[r²SCAN] Ga2AsSb (001) covered by WIr3: interface energy = 1.05 J m⁻²
[r²SCAN] AlN (0001) covered by PdH: interface energy = 0.85 J m⁻²
[r²SCAN] β-Ga2O3 (001) covered by AuCu3: interface energy = 1.89 J m⁻²
[r²SCAN] AlSb (001) covered by HfB2: interface energy = 2.35 J m⁻²
[r²SCAN] NiGa on SiGe(110): interface energy = 0.62 J m⁻²
[r²SCAN] WGe2 on AlGaN2(0001): interface energy = 1.86 J m⁻²
[r²SCAN] AlGaN2 (0001) covered by Nb3Te: interface energy = 0.53 J m⁻²
[r²SCAN] Si (110) covered by Cr3Si, with segregated Se: interface energy = 1.56 J m⁻²
[r²SCAN] ZnO (10-10) covered by Mo5Si3: interface energy = 1.73 J m⁻²
[r²SCAN] Si (111) covered by NbGa3: interface energy = 1.12 J m⁻²
[r²SCAN] BAs (001) covered by Ni3B: interface energy = 1.25 J m⁻²
[r²SCAN] c-BN (001) covered by CaAu5: interface energy = 3.81 J m⁻²